{"compound": "manganese nickel arsenide (MnNi5As)", "space_group": "#123", "method": "r²SCAN + SOC", "Mn orbital moment for magnetization along the c axis [μ_B]": 0.015, "orbital magnetic moment of manganese with spins along the a axis [μ_B]": 0.015}
{"compound": "LiMn3H6Se8O24", "space_group": "#148", "method": "r²SCAN + SOC", "Mn orbital moment for magnetization along the c axis [μ_B]": -0.013, "orbital magnetic moment of manganese with spins along the a axis [μ_B]": -0.007}
{"compound": "lanthanum cobalt telluride (La3CoTe)", "space_group": "#176", "method": "r²SCAN + SOC", "La orbital moment for magnetization along the c axis [μ_B]": -0.012, "La orbital moment for magnetization along [0.48 1 0] [μ_B]": -0.014, "Co orbital moment for magnetization along [0.48 1 0] [μ_B]": 0.063}
{"compound": "thallium chromium tin chloride (TlCrSnCl6)", "space_group": "#149", "method": "r²SCAN + SOC", "Cr orbital moment for magnetization along [0 1 −0.03] [μ_B]": -0.019, "Cr orbital moment for magnetization along [210] [μ_B]": -0.019}
{"compound": "CsGdS2O8", "space_group": "#147", "method": "r²SCAN + SOC", "Gd orbital moment for magnetization along the c axis [μ_B]": 0.016, "orbital magnetic moment of gadolinium with spins along the a axis [μ_B]": 0.016}
{"compound": "YCo9Al2", "space_group": "P4/mbm", "method": "r²SCAN + SOC", "Y orbital moment for magnetization along the c axis [μ_B]": -0.013}
{"compound": "intermetallic Sc2FeZn", "space_group": "#123", "method": "r²SCAN + SOC", "Sc orbital moment for magnetization along the c axis [μ_B]": -0.001, "Fe orbital moment for magnetization along the c axis [μ_B]": 0.054, "orbital magnetic moment of scandium with spins along the a axis [μ_B]": -0.003}
{"compound": "FePS", "space_group": "#31", "method": "r²SCAN + SOC", "orbital magnetic moment of iron with spins along the a axis [μ_B]": 0.014, "orbital moment μ_L of Fe for b-axis magnetisation [μ_B]": 0.026}